Zn3SSeTe [Cm]; SevenNet-0 (machine-learned potential); average volume per atom 24.3 Å^3/atom
ordered Ta0.75Nb0.25CoGe [#215], +1% strain along the [110] axis, no transverse cell relaxation; rVV10; strain energy per atom 1.506 meV per atom; uniaxial stress (tension positive) 2.994 GPa
La2AgIn3 [#156]; PET-OMAD-S (machine-learned potential); heat of formation -0.53 eV per atom
Ti5In [#123]; r2SCAN+SOC; heat of formation -0.06 eV per atom
ordered Sc0.25Ga0.25Al0.5N [#8]; GGA-PBEsol; a 11.74 angstrom; unit-cell parameter b 3.221 angstrom; c-axis length 5.583 angstrom; density 4.019 g/cm^3; mean distance to the closest neighbouring atom 1.922 angstrom; lattice angle β of the conventional cell 118.4 °
ordered InP0.2As0.4Sb0.4 [#44]; PET-OMat-S (machine-learned potential); heat of formation -0.17 eV per atom
ordered LiLuS0.5Te1.5 [#5]; optB88-vdW (remark: doubtful); directional harmonic mean hole mass ⟨1/mh*⟩⁻¹ 1.780 m_0
zinc selenide [#87]; GGA-PBEsol (remark: doubtful); total (electronic + ionic) dielectric constant 8.9 [experimental value: ZnSe (F-43m): static permittivity 9.2 (300 K)]
ordered Cs0.25Rb0.5K0.25H [#123]; HSE06 (remark: doubtful: the cell and its end members may not have kept one structure); Rb3KH4–Cs3KH4 mixing energy (Pm-3m endmembers as reference) 7.947 meV per atom
FeNi5 [#187]; AM05+SOC; N(E) within ~0.2 eV of EF 1.476 states/eV per atom; highest spin moment of any atom 2.431 Bohr magnetons; largest orbital moment magnitude on any atom 0.066 Bohr magnetons
AuInAt4 [I-4], on the lattice of AgInAt4; PET-MAD-S 1.6 (machine-learned potential) (remark: without LO-TO splitting); highest-frequency Γ mode without LO–TO splitting 157 cm⁻¹
IrTeI [#156]; PET-MAD-S 1.6+D3(BJ) (machine-learned potential) (remark: without LO-TO splitting); highest-frequency Γ mode without LO–TO splitting 200 cm⁻¹
PtSi [P4/nmm]; TM; N(E) within ~0.4 eV of EF 0.152 states/eV per atom
WAlS4 [P21/c]; AM05; N(E) within ~0.4 eV of EF 0.438 states/eV per atom
orthorhombic silicon disulfide; HSE06+BSE; Eb^exc of the direct-exciton ground state 0.966 eV; refractive index at 589 nm including excitonic effects 2.231
Sr2AgO4 [I4/mmm]; r²SCAN; heat of formation -1.79 eV per atom